First-principles data

## Sc-substituted rutile TiO₂ (8-f.u. supercell, 2 Sc_Ti, 1 oxygen vacancy), lowest arrangement found, (110) film clamped to the lattice of RuO2, space group Imm2, the ideal rutile cell's axes a ≤ b
PBEsol results
remark: the same calculation in r2SCAN+rVV10 missed its lab check; for one orientation of the dopants; r2SCAN+rVV10 missed a lab check of how strain shifts anatase's soft mode; undoped rutile TiO2 comes out much too soft
frequency of the soft mode polarized along a: 210 cm⁻¹
soft phonon frequency for polarization along b: 210 cm⁻¹
soft-mode frequency along the c axis: 93 cm⁻¹
ratio of the soft-mode dielectric strength to the ionic permittivity along a: 0.10
fraction of the b-axis ionic permittivity due to the soft mode: 0.10
relative contribution of the soft mode to the lattice dielectric constant along c: 0.22

## amorphous InGaZnO4, O atom (bonded to 2 In and 1 Ga; 3.45 Å from the defect) at an O vacancy holding two H (charge 0; as two H on metals; the missing O was bonded to 2 In and 1 Zn; nearest metals In at 2.0 Å, In at 2.4 Å, Zn at 3.2 Å, Ga at 3.3 Å and Ga at 3.6 Å)
LAK on r2SCAN geometries results
remark: such values missed their lab check; a learned potential made the glass
¹⁷O quadrupole coupling C_Q (eQV_zz/h): 6.00 MHz

## aqueous-phase Si–F hydrolysis of Si(OH)₃-F by H2O, pure water, 3 explicit water molecules added, via the associative pathway
B3LYP-D4/C-PCM results
remark: this method missed its lab check
rise in G at 25 °C evaluated between the same two points as the ωB97M-V barrier: 71.4 kJ/mol

## clean W(100) surface, one impact of a neutral 25 eV He atom, 0° off-normal, 0 K slab, initial line of flight 0.81 Å from W in the top layer and 1.67 Å from W at z = 1.5 Å, depth z positive into the slab from the outermost host atom
r2SCAN molecular dynamics results
remark: one trajectory, not a mean
projectile–nearest-atom separation at 48 fs: 3.83 Å

## Ruddlesden-Popper Sr2TiO4 with 2 K for Sr and 2 Ta for Ti in 4 formula units, lowest arrangement found, stress-free, space group P4mm
DD-PBE0 on r2SCAN+rVV10 geometries results
remark: not checked against measurements
calculated band gap E_g: 3.58 eV

## otherwise clean Ge(001)-2×1 under −3.0% in-plane strain, reaction SiH2* → SiH* + H* (decomposition of an adsorbed fragment; the group's H moves to a surface Ge atom that is two bonds from its site) bridging the two atoms of one dimer (Ge and Ge), surface cell area 2.41 nm²
r2SCAN+rVV10 results
remark: the surface rearranged as it relaxed
TS distance between the H and Ge atoms that become bonded: 1.72 Å
TS bond length of the Si–H bond that is cleaved: 2.09 Å
lower bound on the size of the imaginary frequency along the reaction coordinate at the TS: 812 cm⁻¹

## the gas-phase reaction NbH5 + NH3 → NbH4(NH2) + H2
transition-state theory on ωB97M(2)//ωB97M-V results
remark: not checked against measurements; the reactants first form a complex; the barrier from the reactants' complex may be much higher
log10 k_eff (s⁻¹) per molecule at 100 Pa co-reactant pressure and 400 °C: 6.4

## Si(110) surface with each topmost Si atom bonded to one H atom, etch step (*Si)(*SiH)2SiH + HBr(g) → (*Si)(*SiH)2SiBr + H2(g) (HBr replacing H), 1.25 nm² supercell
r2SCAN+rVV10 results
remark: its k-points omit Γ, so the gap may be too wide
position of the slab's highest filled level prior to reaction, with the vacuum level set to zero: -5.31 eV
vacuum-aligned LUMO level of the starting slab: -3.23 eV
position of the slab's highest occupied electronic level after the step and loss of any gaseous product (vacuum level set to zero): -5.47 eV

## Co_3 on clean β-Si₃N₄(0001), lowest total energy among the structures sampled, no cluster-surface reaction
rev-vdW-DF2 results
remark: the same calculation in r2SCAN+rVV10 missed its lab check; a much lower form may have been missed; the surface is metastable, as it has a lower form
energy gain per atom on clustering of isolated adatoms (positive if clustering is favorable): 0.14 eV
single-atom removal energy, referenced to an isolated adatom on the surface: 0.38 eV
energy per atom relative to the bulk metal: 0.51 eV
average binding energy per atom of the supported cluster, free-atom reference (positive = bound): 4.66 eV

## adsorbate-free, TiO₂-terminated (001) slab of tetragonal SrTiO₃, etch step Cl2(g) → Cl (on 1 O and 1 Ti) + Cl (on 1 Ti) (Cl2 breaking its Cl-Cl bond), surface unit cell of 1.21 nm²
transition-state theory on ωB97M-V//r2SCAN+rVV10 results
remark: not checked against measurements; a lower path may exist
log10 of the rate in s⁻¹ at which a free site reacts over the barrier with the gas at 1 Torr, 25 °C: -0.9
log10 of the rate in s⁻¹ at which a free site reacts over the barrier with the gas at 1 Torr, 250 °C: 0.2
log10 of the rate in s⁻¹ at which a free site reacts over the barrier with the gas at 1 Torr, 600 °C: 1.0
log10 of the unimolecular rate constant in s⁻¹ at 25 °C, adsorbed state to transition state: 5.0
log10 of the unimolecular rate constant in s⁻¹ at 250 °C, adsorbed state to transition state: 8.0
log10 of the unimolecular rate constant in s⁻¹ at 600 °C, adsorbed state to transition state: 9.6

## SiClF(a) → SiCl(a) + F(a) on the (110) face of CsCl-prototype RuSi terminated by both Ru and Si
r2SCAN+rVV10//rev-vdW-DF2 results
remark: the same calculation in rev-vdW-DF2 missed its lab check
activation energy (E_a) relative to the adsorbed reactant state: 0.86 eV

## gas-phase silylation TS for TiBr₄ + SiH₂Cl₂ → Ti(SiHCl₂)Br₃ + HBr, singlet pathway
ωB97X-D3(BJ) results
d(H–Br) of the forming bond: 1.51 Å
MBO(H···Br) for the bond being formed: 0.64

## interstitial O near the interface of ZrO2/SiO2 on Si(001), 3.2 Å into the amorphous ZrO2 from interface 3, the second interface of SiO2 with ZrO2, bonded to 3 Zr at charge -2, Fermi level at the VBM of Si, against O2 molecules
HISS results
remark: one site in one model; not converged with the cell's size; not checked against measurements
formation energy of the defect with charge q = -2: -2.46 eV

## Ru in P63/mmc, Zn on Ru's site at the top of the slip by 1/3[1-100] on (0001)
r2SCAN results
remark: not checked against measurements; the reference site may not be converged
segregation energy at the site closest to the fault plane (negative = bound): -0.595 eV
change in fault energy per 1% of sites, estimated for a dilute random solid solution: -22.8 mJ/m²

## reconstruction of the F-bearing fluorinated (101̄0) face of hexagonal wurtzite ZnO, with 4.5 O removed per nm² and 2 F put in place of each, reaction O(surface) + 2 HF(g) → 2 F(surface) + H2O(g), surface unit cell of 1.34 nm²
r2SCAN+rVV10 results
remark: not checked against measurements; a rebuilt layer, which a real surface needn't reach
average ΔE of reaction over the coverage range from zero to the present coverage: -1.51 eV
mean energy change of the reaction on going from 3.0 nm⁻² to this coverage: -1.36 eV

## magnesium oxide, Pb_Mg defect, electrically neutral
r2SCAN results
onsite force constant Φ_ii of the lead atom along any direction: 16.5 eV/Å²

## layered hexagonal phase of AlN with a lanthanum cation fraction of 16.7%, constrained to stay flat, epitaxially strained to the (0001) plane of the wurtzite phase at -2% biaxial strain, single Al₄₀La₈N₄₈ SQS
r2SCAN+rVV10 results
V per cation: 24.30 Å3
c/a ratio: 1.744
(σ_xx + σ_yy)/2 with z along the plane normal, tensile positive: -10.6 GPa

## GaAu₂Mg in P6₃/mmc, (101̄0) single crystal, transport along [1̄21̄0], fully diffuse surface scattering (p = 0)
r2SCAN + a Boltzmann size-effect model results
remark: not checked against measurements; its bulk resistivity comes from a calculation that missed its lab check
ρ_film (5 nm, 295 K): 21.0 uOhm cm
ρ_film (10 nm, 295 K): 13.9 uOhm cm
ρ_film (20 nm, 295 K): 10.1 uOhm cm

## substitutional Ta on the Mo site in freestanding 2H-MoSe₂ monolayer
r2SCAN+rVV10 results
remark: such values missed their lab check
(0/-) defect level above the top of the valence band: 0.45 eV
(0/-) defect level below the bottom of the conduction band: 1.12 eV
ε(0/-1) vs. vacuum: -5.13 eV

## gas-phase reaction Ti(NEt2)4 → TiH(NEt2)3 + EtN=CHMe
PBE0-D3(BJ) results
remark: not checked against measurements
ΔH(298 K) of reaction: 167.7 kJ/mol
ΔS of reaction at T = 298 K and p = 1 bar: 198 J/(mol K)

## reaction H2* + Cl* → HCl* + H* on Ir(111) precovered with 5.8 I per nm², 1.03 nm² surface supercell
r2SCAN+rVV10//rev-vdW-DF2 results
remark: not checked against measurements; an adsorbed state may be short-lived; only a state on top of the layer, and a chemisorbed one may have been missed
ΔE_r (each adsorbed species calculated separately): -0.08 eV

## ligand redistribution TiI₄(g) + SiH₂Cl₂(g) → TiClI₃(g) + SiH₂ClI(g)
r2SCAN-D4//ωB97X-D3(BJ) results
remark: not checked against measurements
H(TS) − H(separated reactants) at 298 K on the singlet (S = 0) surface: 103.7 kJ/mol

## P42/mnm phase of SnO₂ containing 1.1×10²¹ selenium atoms per cm³ in place of 2.08% of its oxygen atoms, periodic array of neutral dopants, at the undoped r2SCAN lattice, site symmetry m, no spin-orbit coupling
r2SCAN results
remark: not checked against measurements; another form is close in energy, and other methods may prefer it
calculated mean energy of the lowest impurity band in the gap (above the valence band edge): 0.22 eV
calculated bottom of the lowest impurity band in the gap (above the valence band edge): 0.16 eV
calculated top of the lowest impurity band in the gap (above the valence band edge): 0.30 eV
filling of the lowest impurity band in the gap: 100 %
share on Se of the lowest impurity band in the gap: 23 %
share on Se's neighbors of the lowest impurity band in the gap: 9 %

## amorphous In-Ga-Zn oxide (In:Ga:Zn = 2:1:2), In atom (bonded to 6 O at 2.07 to 2.49 Å), defect-free, quenched sample 3
HSE06 on r2SCAN geometries results
remark: such values missed their lab check, which had only other elements; a learned potential made the glass
nuclear quadrupole interaction constant C_Q(¹¹⁵In): -272 MHz